compound; system; method; remark; ¹⁷O quadrupolar coupling constant C_Q [MHz]; η (EFG)
amorphous InGaZnO4 of low density (5.24 g/cm³); "O atom (bonded to 1 In, 1 Ga and 1 Zn; 3.87 Å from the defect) at interstitial H (charge -1; as H on metal; nearest metals In at 1.8 Å, In at 2.9 Å, Zn at 3.3 Å, In at 3.4 Å and Zn at 3.5 Å)"; DFT-r2SCAN; "such values missed their lab check; a learned potential made the glass; usually not the lowest form at this charge"; 3.54; 0.23
amorphous In-Zn-O with In:Zn = 1:1; "O atom (bonded to 3 In; 2.67 Å from the defect) at an O vacancy (charge +2; the missing O was bonded to 4 In; nearest metals In at 2.1 Å, In at 2.3 Å, In at 2.6 Å, In at 2.7 Å and Zn at 3.0 Å)"; DFT-r2SCAN; "such values missed their lab check; a learned potential made the glass; includes a lasting rearrangement of the glass"; 4.43; 0.13